At the hybrid DFT (HSE06) level, PbHgS2 [R-3m, #166] (P = 1 GPa) shows a calculated lowest direct bandgap of 1.428 eV.

At the GW (G0W0@PBE) level, ordered Ti0.75Zr0.25O2 [P-4m2, #115] (fixed Hf3ZrO8 cell) shows a calculated lowest direct bandgap of 3.339 eV.

According to DFT-PBEsol, zinc metasilicate [Ibam, #72] (-1% [010] uniaxial strain) has a calculated lowest direct bandgap of 3.560 eV.

Experimentally, unstrained La2Sn2O7 (cubic, Fd-3m) has an optical gap of 3.93 eV (hydrothermal powder, 13 nm crystallites, from absorption edge, UV-vis diffuse reflectance). According to PBE0@PBE, pyrochlore lanthanum stannate (biaxially strained by -4.5% in the (001) plane) has a calculated lowest direct bandgap of 5.331 eV.

According to HSE06@PBE, LuAP [R32, #155] has a calculated lowest direct bandgap of 6.697 eV.

In the lab, HGaO2 (α, Pnma) shows an optical gap of 5.27 eV (direct allowed transition, sol-gel dip-coated film on quartz, UV-VIS absorption). At the GW (G0W0@PBE) level, HGaO2 [Pnnm] shows a calculated lowest direct bandgap of 5.520 eV.

At the hybrid DFT (HSE06) level, CdHgSeTe [P3m1, #156] (-0.5% [0001] uniaxial strain) shows a calculated lowest direct bandgap of 0.257 eV.

At the hybrid DFT (HSE06) level, ordered InP0.2As0.8 [I-4m2, #119] (-1.5% [110] uniaxial strain) (remark: doubtful: the k-mesh, or the interpolation on it, may be too coarse) shows a calculated lowest direct bandgap of 0.543 eV.

At the SCAN level, SnSi2C3 [I-4m2] (-2.4% biaxial strain in the (001) plane) shows a calculated lowest direct bandgap of 2.083 eV.

According to DFT-PBEsol, lead metasilicate [Pm-3m, #221] has a calculated lowest direct bandgap of 3.040 eV.

At the PBE0@PBE level, YNbN2S [P-6m2, #187] shows a calculated lowest direct bandgap of 2.120 eV.

According to hybrid DFT (HSE06), SnZn3Ti4O12 [Im-3, #204] has a calculated lowest direct bandgap of 2.284 eV.